Calculated properties

We ran transition-state theory on rev-vdW-DF2//r2SCAN+rVV10 on the reaction N-H* + MoO2Cl2 → N-MoO2Cl* + HCl on aminated monoclinic HfO2(001), with 3.8 bridging NH2 and 3.8 bridging OH per nm² (1.06 nm² cell, gas at 10 Pa) (remark: not checked against measurements; the slab has a lower form) and found that its kB T² d ln k_des/dT for the gaseous product at 250 °C is 0.47 eV and its log10 k in s⁻¹ for the product desorption step at 250 °C is 11.1.